At the r2SCAN meta-GGA level, ZnInPS (R3m) shows an elastic tensor component C11 of 119 GPa, an elastic tensor component C12 of 46.6 GPa, an elastic tensor component C13 of 40.0 GPa, an elastic tensor component C33 of 131 GPa, an elastic tensor component C44 of 28.2 GPa and an elastic tensor component C14 of -10.9 GPa.

According to r2SCAN meta-GGA, orthorhombic OsHoB4 (Pbam) has an elastic tensor component C44 of 174 GPa, an elastic tensor component C55 of 188 GPa and an elastic tensor component C66 of 233 GPa.

At the r²SCAN+rVV10 level, monoclinic RbCsSiTeS2 (C2/m) shows an elastic tensor component C11 of 33.4 GPa, an elastic tensor component C12 of 6.6 GPa, an elastic tensor component C13 of 12.1 GPa, an elastic tensor component C22 of 38.8 GPa, an elastic tensor component C23 of 0.9 GPa and an elastic tensor component C33 of 34.1 GPa.

According to r2SCAN meta-GGA, orthorhombic Ag2Sc3C (Cmmm) has an elastic tensor component C11 of 180 GPa, an elastic tensor component C12 of 77.6 GPa, an elastic tensor component C13 of 55.8 GPa, an elastic tensor component C22 of 130 GPa, an elastic tensor component C23 of 49.7 GPa and an elastic tensor component C33 of 155 GPa.